Computed values

Crystal & Space group & System & Method & Remark & Result \\
\hline
hafnium indium nitride (Hf$_2$InN) & P6$_3$/mmc & - & DFT-r2SCAN & - & bulk modulus K 156 GPa \\
strontium beryllium oxide (SrBe$_3$O$_4$) & P$\bar{6}$2c & - & Boltzmann equation in r2SCAN & - & relative coherence contribution to the lattice thermal conductivity at 600 K (BTE, r2SCAN) 14.83 %; ratio of maximum to minimum directional lattice thermal conductivity at 600 K from the Boltzmann transport equation with the r2SCAN functional 1.18; minimum over directions of the lattice thermal conductivity κ$_l$ at 600 K from r2SCAN Boltzmann transport 4.82 W/(m·K); mean phonon Γ/ω at 600 K (r2SCAN BTE) 3.74 %; r2SCAN direction-averaged lattice thermal conductivity κ$_L$ at 600 K 5.4 W/(m·K) \\
Y4Ga2O & Cmce & no spin & DFT-r2SCAN & - & V/N 23.1 Å³ per atom \\
Cu$_2$CoSiO$_5$ & C2/m & temperature: 300 & Boltzmann equation in PET-OMat, on a structure that the potential relaxed and DFT didn't & without scattering by spins & lattice contribution to the thermal conductivity along b at 300 K (Boltzmann transport, ML interatomic potential) 2.17 W/(m·K); lattice thermal conductivity κ$_L$ in the c direction at 300 K from the phonon BTE with a machine learning interatomic potential 3.99 W/(m·K) \\
NaCl-type ZrAs & - & - & DFT-PBEsol & - & electron-phonon resistivity at 300 K along the direction of highest conductivity 33.61 μΩ cm; resistivity anisotropy ρ$_{max}$/ρ$_{min}$ 1.00; ρ$_{ph}$(77 K) from Ziman's resistivity formula 6.42 μΩ cm; phonon-limited TCR at 300 K 0.350 % per K; electron mean free time in the Drude model at 300 K 4.0 fs; ħω_p (PBEsol) 6.07 eV \\
Zn$_2$SiSe$_4$ & I$\bar{4}$2m & - & DFT-r2SCAN & - & heat of formation -0.70 eV/atom \\
calcium zinc germanide (Ca$_2$Zn$_5$Ge) & P2$_1$/m & - & DFT-r2SCAN & - & net magnetization 0.00 Bohr magnetons per atom \\
magnesium cadmium selenide (MgCd$_3$Se$_4$) & I$\bar{4}$2m & - & derived from AMSET without the carriers' screening of phonons (r2SCAN's bands fitted to HSE06's, with spin-orbit coupling), and from the phonons' Boltzmann equation (r2SCAN+rVV10) & - & dimensionless figure of merit at 600 K, optimised over electron concentration, with the phonon thermal conductivity scaled from 300 K 0.104 \\
Mg$_2$SbN$_3$ & C2/m & temperature: 600, bands: hse06, carriers: holes, doping: 19 & phonons at Γ and the response to a field (r2SCAN) & - & static dielectric constant ε$_s$ (AMSET input) 18.4; effective POP energy 83 meV \\
CuTi$_2$O$_2$(PO$_4$)$_2$ & P2$_1$/c & - & r2SCAN+U & - & heat of formation -2.63 eV/atom \\
Sr2Rh7P6 & P-421m & - & r2SCAN, with independent particles & - & film extinction coefficient at 365 nm 2.31; real part of the film's complex refractive index at 365 nm 2.16 \\
In2AlP3 & I-4m2 & - & a calculation of effective masses (r2SCAN on HSE06's structure, without spin-orbit coupling) & - & vertical energy spacing from the valence band edge to the next band below 0.00 eV \\